Calculations on a Ga atom (bonded to 4 O; 3.73 Å from the defect) (the higher in coupling of 2 such) at an O vacancy holding one H (charge -1; as H on metal; the missing O was bonded to 3 Ga; nearest metals Ga at 1.6 Å, Ga at 1.7 Å, Ga at 2.2 Å, Zn at 3.3 Å and Ga at 3.5 Å) in amorphous Ga-Zn oxide (Ga:Zn = 2:1) with r2SCAN (remark: such values missed their lab check; a learned potential made the glass; metals trap two of the electrons) yield a quadrupole coupling C_Q of ⁷¹Ga of 26.9 MHz and a field-gradient asymmetry η of 0.79.